Calculated properties

PET-OMAD-S (machine-learned potential) predicts that GaAlNP (P3m1) has a lowest optical phonon at the zone centre (negative if imaginary) of 63.22 cm⁻¹.

MACE-MPA-0 (machine-learned potential) predicts that pyrochlore Lu2Hf2O7 (Fd-3m) has a lowest optical phonon at the zone centre (negative if imaginary) of -34.36 cm⁻¹.

PBE predicts that a 2D form of GeSe (in-plane strain: +1.5%, biaxial) has a lowest optical phonon at the zone centre (negative if imaginary) of 73.72 cm⁻¹.

PBE predicts that MgZnO2 (P3m1) has a lowest optical phonon at the zone centre (negative if imaginary) of 129.8 cm⁻¹.